DFT results

Crystal  System  Theory  Remark  Switching barrier [meV per formula unit]  Energy of the reversed state relative to the start, with the dopants left in place [meV per formula unit]  Spontaneous polarization (half the charge switched along c) [μC/cm²]
La–Y co-doped polar o-phase HfO2 (Pca2_1) with La on 6.25% and Y on 6.25% of cation sites, compensated by vacancies on 3.12% of O sites  σ = 0, one Hf28La2Y2O62 SQS supercell, coherent polarization reversal with polar/spacer layer exchange  r2SCAN+rVV10  not checked against measurements  70.3  54.5  42.5